Calculated properties

- lutetium nickel borocarbide (No. 139), Cu$_\text{Ni}$, 10% Cu doping: optB86b-vdW (remark: doubtful: the average over energy may be far from the value at the Fermi level itself, and can even change the other way) density of electronic states g(E) within roughly 0.4 eV on either side of the Fermi level 0.431 states/eV per atom
- Zr$_{2}$Se$_{3}$S (No. 8), two-dimensional (2D) nanosheet, thickness of 2 layers: DFT-LDA energy of cleavage 0.25 J m⁻²
- Rb3AuO2 (R-3c), neutral Rb-on-Au antisite, 24-atom cell: DFT (PBE) mean radial displacement of the defect's first coordination shell (positive outward) 0.178 Å, displacement d$_{max}$ of the most displaced host atom 0.676 Å
- ZrTiVN$_{3}$ (No. 156), neutral Va$_\text{N}$ (next to 3 Ti and 3 V), 24-atom supercell, elemental reference states: DFT-LDA (remark: doubtful: it includes the strain energy of another functional's geometry) ΔE$_{f}$ 2.98 eV
- HfZr$_{2}$Ti$_{2}$N$_{5}$ (No. 160), S$_\text{N}$ (next to 3 Hf and 3 Ti), 6.67% S doping: PW91 density of electronic states g(E) within roughly 0.4 eV on either side of the Fermi level 0.368 states/eV per atom
- zirconium titanate (No. 12), (100) slab, 5.1 Å thick film: DFT (PBE) ionisation energy 5.93 eV
- MgAl, slab model of the (11$\bar{2}$0) surface, approximately 9 Å thick, {110} in cubic notation, with indium replacing the outermost magnesium: DFT-LDA (remark: doubtful) density of electronic states g(E) within roughly 0.2 eV on either side of the Fermi level 0.325 states/eV per atom
- 4H-tin disulfide, two-dimensional (2D) nanosheet, 1 monolayer: r2SCAN+D3(BJ) calculated direct band gap 2.161 eV [observed: bulk SnS2 (CdI2 type (C6), P-3m1): smallest direct gap 2.88 eV (direct transition, optical absorption)]
- SnSiO$_{4}$ (No. 65): DFT-LDA calculated direct band gap 1.731 eV
- WTeMoO9 (P3m1): HSEsol (remark: doubtful: it includes the strain energy of another functional's geometry) ΔH$_{mix}$ relative to W$_{2}$MoO$_{9}$ (P$\bar{3}$m1) and Te$_{2}$MoO$_{9}$ (P$\bar{3}$m1) -24.14 meV atom⁻¹
- willemite-II silicon nitride, neutral V$_\text{Si}$, supercell size: 28 atoms: RPBE total spin magnetic moment of the cell 4 Bohr magnetons, maximum local spin moment 0.553 Bohr magnetons
- In$_{2}$Al$_{2}$As$_{3}$Sb (No. 160), neutral In$_\text{Sb}$, supercell size: 32 atoms: DFT (PBEsol) calculated electronic gap between occupied and empty levels 0.000 eV